DFT results

formula	system	method	lowest Cr–O(P) Wiberg bond order	max WBI(Cr–O_phosphoryl) to the ligand	WBI of the Cr–O(hydroxide) bond	smallest Wiberg bond order among the Cr–OH2 bonds	largest Cr–water Wiberg bond order
[Cr(C2H5O7P2)(OH)(H2O)3]⁻ dissolved in water	octahedral, quartet, ligand bound by 2 phosphoryl O, protonated at alcohol O and phosphoryl O; ligand, in any protonation state: 1-hydroxyethane-1,1-diphosphonate	ωB97M-V/SMD//B3LYP-D4 with no outer waters	0.46	0.50	0.52	0.27	0.29